Calculated properties

PBE predicts that HgF$_{2}$ [P4/nmm, tetragonal] has a magnetization M of 0.00 μ_B/atom.

r²SCAN predicts that NbMn$_{2}$Co$_{4}$Al [P4/mmm, tetragonal] has a formation energy from the elements of -0.30 eV per atom.

r²SCAN predicts that NpRh$_{2}$Si$_{2}$ [I4/mmm, tetragonal] has a charge-current spin polarization P$_{j}$ (majority spin positive) of 0.0 %.

r2SCAN+rVV10 gives cubic PbMnO$_{3}$ a formation energy from the elements of -1.71 eV per atom.

an independent-particle absorption spectrum (r2SCAN+rVV10, shifted to G0W0's gap) gives BaHfSe$_{3}$ [Pnma, orthorhombic] (gap: G0W0, wavelength: 589, thickness: 500) a theoretical offset of the absorption edge above E$_{g}$ of 0.55 eV, a refractive index at 589 nm of 2.94 and a birefringence at 589 nm of 0.303.

r2SCAN+rVV10 predicts that Cs$_{3}$AgZn$_{2}$As$_{3}$ [P$\bar{6}$2m, hexagonal] has a magnetization M of 0.00 μ_B/atom.

r²SCAN gives Na2ZnO2 [Ibam] a formation energy from the elements of -1.51 eV per atom. In experiments on Na2ZnO2 (phase not stated), the formation enthalpy is -188 kcal/mol (298 K).

r2SCAN+U+rVV10 gives RbCrCl3 [Imma] a density of 2.66 g cm⁻³ and a decomposition energy (negative if stable) of 66 meV atom⁻¹.

r2SCAN+rVV10 predicts that NaAuI2 [P-42m] has a density of 5.23 g cm⁻³, a decomposition energy (negative if stable) of 76 meV atom⁻¹ and an atomization energy per atom of 2.64 eV per atom.

PBE gives YTaOs$_{2}$ [Fm$\bar{3}$m, cubic] a magnetization M of 0.00 μ_B/atom.

r²SCAN gives LiB3 [P4/mbm] an atomic volume of 9.2 Å³ per atom.

PBEsol+U+V (U and V by linear response) predicts that rhombohedral FeF$_{3}$ has a maximum local magnetic moment (PBEsol+U+V) of 3.98 Bohr magnetons.

the learned potential PET-OMATPES, at its own relaxed structure and not DFT's predicts that Ba$_{3}$CrTe$_{4}$Cl [P31m, trigonal] has a volume V after geometry optimisation with a machine-learned force field of 33.74 Å³ per atom, a ML-potential energy of formation for structures optimised with the same potential of -1.767 eV per atom and a formation energy with respect to competing phases, with relaxations and energies from the same ML interatomic potential of 104 meV atom⁻¹.

r²SCAN predicts that α-Zr [P63/mmc] has a magnetization M of 0.00 μ_B/atom.

r2SCAN+U gives Li$_{10}$Fe$_{9}$O$_{19}$ [P$\bar{1}$, triclinic] a theoretical E$_{g}$ of 0.59 eV.

r²SCAN predicts that Pt$_{7}$Cu [Fm$\bar{3}$m, cubic] has a formation energy from the elements of -0.08 eV per atom.